Within r2SCAN + SOC, electrons in CaSb2Te4 (R-3m) (remark: The undoped crystal's own electrons and holes change the coefficient by 10 μV/K or more up to 10¹⁸ per cm³ at 600 K and up to 10¹⁹ at 900 K, and the second set's often at heavier doping and lower temperature too. Those values hang on the gap, and on giving electrons and holes the same relaxation time. r2SCAN usually makes a gap too narrow. HSE06 gives these bands a gap of 0.53 eV) is found to have a thermoelectric power at 900 K and a carrier density of 1e+18 cm⁻³ of -109 μV K⁻¹, a thermoelectric power at 900 K and a carrier density of 1e+19 cm⁻³ of -251 μV K⁻¹, a thermoelectric power at 900 K and a carrier density of 1e+20 cm⁻³ of -164 μV K⁻¹ and a thermoelectric power at 900 K and a carrier density of 1e+21 cm⁻³ of -78 μV K⁻¹.
Within r2SCAN + SOC, hole carriers in TlHgCl₃ (Pnma) is found to have a thermoelectric power at 900 K and a carrier density of 1e+18 cm⁻³ of 739 μV K⁻¹, a thermoelectric power at 900 K and a carrier density of 1e+19 cm⁻³ of 541 μV K⁻¹, a thermoelectric power at 900 K and a carrier density of 1e+20 cm⁻³ of 343 μV K⁻¹ and a thermoelectric power at 900 K and a carrier density of 1e+21 cm⁻³ of 150 μV K⁻¹.
Hole carriers in SrCaMgP₂ (Cmc2₁) was studied in HSE06 + SOC, where its thermoelectric power at 900 K and a carrier density of 1e+18 cm⁻³ equals 623 μV K⁻¹, its thermoelectric power at 900 K and a carrier density of 1e+19 cm⁻³ equals 426 μV K⁻¹, its thermoelectric power at 900 K and a carrier density of 1e+20 cm⁻³ equals 240 μV K⁻¹ and its thermoelectric power at 900 K and a carrier density of 1e+21 cm⁻³ equals 111 μV K⁻¹.
Within HSE06 + SOC, holes in Ag2CdSnTe3S (Cm) is found to have a thermoelectric power at 900 K and a carrier density of 1e+18 cm⁻³ of 106 μV K⁻¹, a thermoelectric power at 900 K and a carrier density of 1e+19 cm⁻³ of 426 μV K⁻¹, a thermoelectric power at 900 K and a carrier density of 1e+20 cm⁻³ of 261 μV K⁻¹ and a thermoelectric power at 900 K and a carrier density of 1e+21 cm⁻³ of 119 μV K⁻¹.